{"compound": "BN", "space_group": "P-6m2, hexagonal", "measured": "BN (hexagonal (α, graphite-like), P63/mmc): formation enthalpy -252.3 kJ/mol", "method": "LDA", "remark": "doubtful: it includes the strain energy of another functional's geometry", "E_f [eV/atom]": -1.5}
{"compound": "BaPbTi2O6", "space_group": "R3m, rhombohedral", "method": "r²SCAN", "E_f [eV/atom]": -3.0}
{"compound": "Sr2YInSe5", "space_group": "Cmc2_1, orthorhombic", "method": "r²SCAN", "remark": "doubtful: it includes the strain energy of another functional's geometry", "E_f [eV/atom]": -1.9}
{"compound": "SnMoSe4", "space_group": "P2/m, monoclinic", "method": "LDA", "remark": "doubtful: it includes the strain energy of another functional's geometry", "E_f [eV/atom]": -0.3}